Crystal & Case & Functional & Remark & Result \\
\hline
reaction Ni(tmeda)Cl2* → Ni(CH3N(CH3)CH2CHN(CH3)CH3)Cl2* + H* on Ni-terminated δ-Ni2Si(100) (axes b < a < c) & tmeda: tetramethylethylenediamine & harmonic transition-state theory on optB88-vdW//rev-vdW-DF2 & the same calculation in rev-vdW-DF2 missed its lab check on barriers & log10 of the forward rate constant in s⁻¹ at 200 °C 7.2; log10 of the forward rate constant in s⁻¹ at 300 °C 8.5; log10 of the forward rate constant in s⁻¹ at 400 °C 9.5; log10 k_b (s⁻¹ per site, unit coverages) at 300 °C 0.7; log10 of the reactive sticking coefficient at 300 °C 0.0 \\
the reaction Ir(EtCp)* + O* → Ir* + cyclo[C(CH2CH3)(O)CHCHCHCH]* on Ir(111) & - & harmonic transition-state theory on optB88-vdW//rev-vdW-DF2 & the same calculation in rev-vdW-DF2 missed its lab check on barriers; the saddle is only one stage's, and another may be higher; the barrier may be too low, as DFT didn't follow the whole path; DFT didn't follow the whole path & lg(k_f/s⁻¹) at 200 °C, site-normalised, unit coverages -12.5; lg(k_f/s⁻¹) at 300 °C, site-normalised, unit coverages -8.4; lg(k_f/s⁻¹) at 400 °C, site-normalised, unit coverages -5.5; log10 k_b (s⁻¹ per site, unit coverages) at 300 °C 3.6 \\